Computed values

1. lanthanum dibromide (LaBr2), two-dimensional (2D) nanosheet, under an in-plane biaxial strain of +4%: DFT (PBE) density of states within about 0.2 eV of the Fermi level 1.605 states/eV per atom, energy relative to the unstrained cell 17.96 meV/atom, mean in-plane stress, positive in tension 1.353 N/m
2. VSnTe4 (P2/m, monoclinic): PBE+D3(BJ) density of states within about 0.2 eV of the Fermi level 0.714 states/eV per atom, spin polarisation near the Fermi level 26.78 %, largest spin moment on one atom 1.007 μB